Calculated properties

HSE06 on r²SCAN+rVV10 geometries run on wurtzite AlN with Ca on 8.33% of the cation sites and Ti on 8.33% of the cation sites, (0001) film at +1% biaxial strain, one quasi-random Al40Ca4Ti4N48 cell, uniform polarization reversal through the layered hexagonal structure finished: calculated band gap E_g (at the transition state) = 2.14 eV
r²SCAN+rVV10 run on zb-GaN:Sr,Hf with Sr on 16.7% and Hf on 16.7% of cation sites, 0 GPa, Ga32Sr8Hf8N48 quasirandom supercell, single configuration (remark: the same calculation in HSE06 missed its lab check) finished: calculated band gap E_g (counting any defect levels) = 1.59 eV